MS0 gives the (100) surface of TiRuSi (Pnma) (6.0 Å film) an electronic density of states near the Fermi level (within about 0.2 eV) of 0.755 states/eV per atom.
DFT-PBEsol gives a (001) slab of orthorhombic IrBaAs2 (Cmcm, no. 63) (4.5 Å film) an electronic density of states near the Fermi level (within about 0.2 eV) of 0.486 states/eV per atom.
DFT (r2SCAN) gives the (11-20) surface of Ti3InS6 (R-3) (8.7 Å film) (remark: doubtful) an electronic density of states near the Fermi level (within about 0.2 eV) of 0.437 states/eV per atom.
rev-vdW-DF2 predicts that a (110) slab of tetragonal ZnCu2La3 (P4/mmm, no. 123) (10.3 Å film) has an electronic density of states near the Fermi level (within about 0.2 eV) of 1.130 states/eV per atom.